{"compound": "Ru2TaTi", "space_group": "P4/mmm", "method": "DFT (PBEsol)", "bulk modulus [GPa]": 253}
{"compound": "ordered PbSe0.2Te0.8", "space_group": "R-3m", "method": "DFT (PBEsol)", "wavenumber of the lowest-lying optical phonon at the Brillouin zone centre (negative if imaginary) [1/cm]": 31.64}
{"compound": "PtRuGeSi", "space_group": "P21", "system": "(001) slab, 9.8 Å film", "method": "DFT (PBE)", "E_surf [J/m^2]": 1.06}
{"compound": "ScInGaN3", "space_group": "P3m1", "system": "Hg substituting for Ga, 1 in 4", "method": "DFT (PBE)", "substitutional energy [eV]": 3.83}
{"compound": "Ti2NbHf2C5", "space_group": "Imm2", "system": "(010) slab, 4.5 Å film", "method": "DFT (PBEsol)", "remark": "doubtful", "N(E) within ~0.2 eV of E_F [states/eV per atom]": 0.320}
{"compound": "SnGe4STe4", "space_group": "R3m", "system": "(11-20) slab, 8.4 Å film", "method": "SCAN", "ionization potential [eV]": 4.91}
{"compound": "Ba4Ge2Se4Te3S", "space_group": "Pm", "method": "DFT (PBEsol)", "average volume per atom [Å³ per atom]": 31.8}
{"compound": "rock salt rubidium bromide", "space_group": "Fm-3m", "system": "(110) slab, 4.8 Å film", "method": "DFT (PBEsol)", "mean nearest-neighbour distance [angstrom]": 3.254, "z_max − z_min of the slab's atomic positions [angstrom]": 2.295, "minimum atomic pair distance r_min [angstrom]": 3.254}
{"compound": "Cd3Sc", "space_group": "P63/mmc", "system": "(0001) slab, 9.6 Å film", "method": "r²SCAN+rVV10", "remark": "doubtful", "N(E) within ~0.2 eV of E_F [states/eV per atom]": 0.603}
{"compound": "ScCuSi", "space_group": "P-62m", "method": "DFT (PBEsol)", "unit-cell parameter a [angstrom]": 6.319, "lattice constant c [angstrom]": 3.905, "crystallographic density D_x [g/cm^3]": 5.039, "mean nearest-neighbour distance [angstrom]": 2.537, "average nearest-neighbor distance around Cu (CN = 12) [angstrom]": 2.758, "measured": "a = 6.426, c = 3.922 Å (Fe2P type, X-ray powder diffraction), density 4.85 g/cm³ (Fe2P type, X-ray density, X-ray powder diffraction)"}
{"compound": "Ni2Si", "space_group": "Pnma", "system": "(100) surface, 10.0 Å film", "method": "DFT (PBE)", "E_surf [J/m^2]": 1.76}
{"compound": "rutile vanadium dioxide", "system": "(100) slab, 13.7 Å film", "method": "vdW-DF-cx", "N(E) within ~0.2 eV of E_F [states/eV per atom]": 0.457, "spin polarization ratio near the Fermi energy [%]": 94.08, "maximum spin magnetic moment on a single atom [μ_B]": 1.248}
{"compound": "Zr3N2", "space_group": "R-3c", "method": "DFT (PBE)", "average volume per atom [Å³ per atom]": 14.5}
{"compound": "KMgAs", "space_group": "P63mc", "system": "(11-20) surface, 8.9 Å film", "method": "revPBE+D3", "CBM depth below vacuum [eV]": 1.34}
{"compound": "BiSbS3", "space_group": "Cm", "system": "2D sheet, 1 layer", "method": "PET-MAD-S 1.6+D3(BJ) (machine-learned potential)", "cleavage energy [J/m^2]": 0.27}
{"compound": "W2VMoSi8", "space_group": "P-1", "method": "PET-OMAD-S (machine-learned potential)", "average volume per atom [Å³ per atom]": 13.1}
{"compound": "dicalcium stannide (Ca2Sn)", "space_group": "P63/mmc", "method": "DFT (PBE)", "ΔH_f [eV atom⁻¹]": -0.65}
{"compound": "ReLi2Cl6", "space_group": "R-3", "method": "PBE+D3(BJ)", "total magnetic moment per atom [Bohr magnetons per atom]": 0.33}
{"compound": "Zn4S3O", "space_group": "P-43m", "method": "PBEsol+D3", "Hill shear modulus [GPa]": 34.05, "Young's modulus E in the Hill approximation [GPa]": 92.20, "ΔE_mix vs. F-43m ZnO and F-43m ZnS [meV per atom]": 68.90, "Voigt-Reuss-Hill Poisson ratio ν_VRH": 0.354, "aggregate compressional wave velocity V_P [km s⁻¹]": 5.750, "v_t (polycrystal) [km s⁻¹]": 2.733}
{"compound": "WSSe", "space_group": "P-3m1", "method": "rSCAN", "remark": "doubtful: it includes the strain energy of another functional's geometry", "ΔH_f [eV atom⁻¹]": -0.74}
{"compound": "ZrSi5C6", "space_group": "R3", "method": "DFT (PBE)", "unit-cell parameter a [angstrom]": 5.573, "lattice constant c [angstrom]": 15.16}
{"compound": "Sc2CN", "space_group": "P4/mmm", "system": "(110) slab, 4.6 Å film", "method": "PET-MAD-S 1.6 (machine-learned potential)", "E_surf [J/m^2]": 1.45}
{"compound": "In2VPO8", "space_group": "Amm2", "method": "DFT (PBEsol)", "average volume per atom [Å³ per atom]": 12.9}
{"compound": "HfZrN2", "space_group": "P-3m1", "system": "neutral Hf vacancy, 32-atom cell", "method": "WC", "N(E) within ~0.4 eV of E_F [states/eV per atom]": 0.271}
{"compound": "ScAlN2", "space_group": "P3m1", "method": "HSE06 hybrid DFT", "computed direct band gap [eV]": 4.493}
{"compound": "InSc5N6", "space_group": "P-3m1", "system": "neutral Sc vacancy (VSc) (site 3 of 3), 48-atom cell, from the pure elements", "method": "r2SCAN meta-GGA", "E_form [eV]": 10.28}
{"compound": "Al3NAs2", "space_group": "I-4m2", "system": "(100) slab, 3.8 Å film", "method": "revTPSS", "ionization potential [eV]": 4.96}
{"compound": "ordered Zr0.5Ti0.5O2", "space_group": "P21", "system": "(100) slab, 9.9 Å film", "method": "PBE+U", "CBM depth below vacuum [eV]": 4.53}
{"compound": "cesium (Cs)", "system": "(110) surface slab, about 8 Å thick, with Rb for the outermost Cs", "method": "PBE+SOC", "N(E) within ~0.2 eV of E_F [states/eV per atom]": 0.768}
{"compound": "rock salt potassium chloride", "system": "(110) slab, 6.8 Å film", "method": "PBE+D3(BJ)-ATM", "CBM depth below vacuum [eV]": 1.53, "measured": "KCl (Fm-3m): electron affinity 0.413 eV"}
{"compound": "molybdic oxide-II", "system": "2D sheet, 2 layers", "method": "r²SCAN+rVV10", "CBM depth below vacuum [eV]": 6.87, "measured": "MoO3 (Pnma): electron affinity 6.4 eV"}
{"compound": "GaAlIn2O6", "space_group": "R3", "system": "neutral Ga vacancy (VGa), 40-atom cell", "method": "DFT (PBE)", "total spin magnetic moment of the cell [μ_B]": 2.999, "maximum spin magnetic moment on a single atom [μ_B]": 0.377}